Computed values

r2SCAN+rVV10 predicts that a surface Si atom (bonded to 3 Co and 3 Si, and to N of the adsorbate; 0.1 Å below the adsorbate-free surface's top heavy atom) beside intact adsorbed aniline on CoSi₂(111) (bare, Si-Co-Si termination) (coverage 0.91 per nm²) has a distance from Si to its nearest bonded Co neighbour of 2.27 Å, a max. Si-Co bond distance of 2.28 Å, a r(Si-Si) of 2.56 Å and a r(Si_surf–N_ads) of 1.99 Å.